Calculated properties

- NaSn3Te4 (Cmmm): r2SCAN+rVV10 E_f -0.4 eV/atom
- Bi2GeO5 (Cmc2_1): DFT-r2SCAN lowest antisite pair formation energy 1.84 eV
- titanium rhenium boride (TiReB) (Cmcm): DFT-r2SCAN compression modulus 288 GPa
- barium scandium gallium oxide (Ba6Sc2Ga4O15) (Cc): DFT-r2SCAN (remark: without LO-TO splitting) maximum zone-center phonon frequency (no LO-TO splitting) 728 cm^-1